At the r²SCAN+D3(BJ) level, C$_6$H$_4$BCl$_3$N$_2$Se [C2/m] (at a pressure of 3 GPa) shows a wavenumber of the lowest-lying optical phonon at the Brillouin zone centre (negative if imaginary) of 68.54 cm-1.
At the CHGNet 0.3.0 (machine-learned potential) level, nickeline (NiAs) [P63/mmc] shows a wavenumber of the lowest-lying optical phonon at the Brillouin zone centre (negative if imaginary) of 48.03 cm-1.
According to rev-vdW-DF2, Cl$_6$HfRu [P$\bar{3}$1m] has a wavenumber of the lowest-lying optical phonon at the Brillouin zone centre (negative if imaginary) of 47.76 cm-1.
At the PET-OMAD-S (machine-learned potential) level, Pd$_2$YZn$_3$ [P6/mmm] shows a wavenumber of the lowest-lying optical phonon at the Brillouin zone centre (negative if imaginary) of 81.73 cm-1.
At the PET-OMat-S (machine-learned potential) level, AlCa$_2$Cu$_3$Sn$_4$ [P$\bar{4}$m2] shows a wavenumber of the lowest-lying optical phonon at the Brillouin zone centre (negative if imaginary) of -29.40 cm-1.
At the GGA-PBEsol level, Ba7In3O2 [Cmmm] shows a wavenumber of the lowest-lying optical phonon at the Brillouin zone centre (negative if imaginary) of 31.20 cm-1.
At the SevenNet-l3i5 (machine-learned potential) level, C$_4$Si$_3$W [R3m] shows a wavenumber of the lowest-lying optical phonon at the Brillouin zone centre (negative if imaginary) of 83.08 cm-1.
At the BEEF-vdW level, CoTaW$_2$ [Fm$\bar{3}$m] (remark: not the ground state) shows a wavenumber of the lowest-lying optical phonon at the Brillouin zone centre (negative if imaginary) of 124.9 cm-1.
According to PET-OMat-S (machine-learned potential), Al$_4$Co$_5$Fe [P4/mmm] has a wavenumber of the lowest-lying optical phonon at the Brillouin zone centre (negative if imaginary) of 100.5 cm-1.
According to LDA, Ag$_3$In$_2$Sn$_3$ [R$\bar{3}$m] has a wavenumber of the lowest-lying optical phonon at the Brillouin zone centre (negative if imaginary) of -52.99 cm-1.
According to GGA-PBEsol, Co$_2$Si$_3$W [P$\bar{4}$m2] has a wavenumber of the lowest-lying optical phonon at the Brillouin zone centre (negative if imaginary) of 193.5 cm-1.
According to PET-MAD-S 1.6 (machine-learned potential), Hg$_4$Se$_2$SnTe$_3$ [R3m] has a wavenumber of the lowest-lying optical phonon at the Brillouin zone centre (negative if imaginary) of -50.50 cm-1.
At the GGA-PBEsol level, CuNi$_3$S$_4$ [P$\bar{4}$3m] shows a wavenumber of the lowest-lying optical phonon at the Brillouin zone centre (negative if imaginary) of 109.0 cm-1.
According to MACE-MPA-0 (machine-learned potential), PdNi7Si8 [Cm] has a wavenumber of the lowest-lying optical phonon at the Brillouin zone centre (negative if imaginary) of 80.32 cm-1.
According to GGA-PBEsol, FeRe$_5$ [Cmmm] has a wavenumber of the lowest-lying optical phonon at the Brillouin zone centre (negative if imaginary) of 100.9 cm-1.
At the EAM (force field) level, Ag$_5$Au$_3$ [Amm2] shows a wavenumber of the lowest-lying optical phonon at the Brillouin zone centre (negative if imaginary) of 57.82 cm-1.
According to HSE06, CTa$_2$Zn [R$\bar{3}$m] has a wavenumber of the lowest-lying optical phonon at the Brillouin zone centre (negative if imaginary) of 115.0 cm-1.
According to GGA-PBEsol, ordered Ta$_{0.5}$Nb$_{0.5}$As [Imm2] (biaxial ε$_∥$ = -1.2%, (001) plane) has a wavenumber of the lowest-lying optical phonon at the Brillouin zone centre (negative if imaginary) of 135.4 cm-1.
At the GGA-PBEsol level, AgInTe$_2$ [P3m1] shows a wavenumber of the lowest-lying optical phonon at the Brillouin zone centre (negative if imaginary) of 22.24 cm-1.
At the MACE-MPA-0 (machine-learned potential) level, CoNi3Se4 [P-43m] shows a wavenumber of the lowest-lying optical phonon at the Brillouin zone centre (negative if imaginary) of 65.97 cm-1.
At the MACE-MPA-0 (machine-learned potential) level, GaSe$_4$Zr$_2$ [P2/m] shows a wavenumber of the lowest-lying optical phonon at the Brillouin zone centre (negative if imaginary) of -40.25 cm-1.
According to HSE06+D3(BJ), C28H30O2S2 [P-1] (remark: doubtful: the cell isn't fully relaxed) has a wavenumber of the lowest-lying optical phonon at the Brillouin zone centre (negative if imaginary) of 27.24 cm-1.
According to r²SCAN, Ag$_2$Bi$_2$CuFeO$_8$ [P$\bar{4}$] has a wavenumber of the lowest-lying optical phonon at the Brillouin zone centre (negative if imaginary) of -144.1 cm-1.
At the GFN1-xTB (tight binding) level, Pb$_3$Se$_4$Zn [P$\bar{4}$3m] shows a wavenumber of the lowest-lying optical phonon at the Brillouin zone centre (negative if imaginary) of -40.69 cm-1.
According to r²SCAN, Lu2ScAlO6 [C2/m] (+1.5% uniaxial strain along [010]) has a wavenumber of the lowest-lying optical phonon at the Brillouin zone centre (negative if imaginary) of -56.26 cm-1, a mean electronic dielectric constant ε$_∞$ of 4.149 and a directionally averaged long-wavelength refractive index of 2.037.
At the r²SCAN+D3(BJ) level, C$_6$H$_{13}$ClN$_2$ [Cmc2$_1$] shows a wavenumber of the lowest-lying optical phonon at the Brillouin zone centre (negative if imaginary) of -33.61 cm-1.
At the MACE-MPA-0 (machine-learned potential) level, CoPdPtTe$_6$ [P312] shows a wavenumber of the lowest-lying optical phonon at the Brillouin zone centre (negative if imaginary) of 65.09 cm-1.
At the rVV10 level, C$_6$H$_9$AlF$_3$NO [P2$_1$/c] shows a wavenumber of the lowest-lying optical phonon at the Brillouin zone centre (negative if imaginary) of 25.13 cm-1.
At the SevenNet-0 (machine-learned potential) level, In$_2$LaO$_4$ [Cmcm] shows a wavenumber of the lowest-lying optical phonon at the Brillouin zone centre (negative if imaginary) of -239.2 cm-1.
At the SevenNet-l3i5 (machine-learned potential) level, Co$_2$Ga$_2$IrMn$_2$Pd [P$\bar{4}$m2] shows a wavenumber of the lowest-lying optical phonon at the Brillouin zone centre (negative if imaginary) of 46.65 cm-1.
At the GGA-PBEsol level, GaPdS$_8$W$_4$ [F$\bar{4}$3m] shows a wavenumber of the lowest-lying optical phonon at the Brillouin zone centre (negative if imaginary) of 90.97 cm-1.
According to MACE-MPA-0 (machine-learned potential), MoNb$_2$Ti [Immm] has a wavenumber of the lowest-lying optical phonon at the Brillouin zone centre (negative if imaginary) of 152.0 cm-1.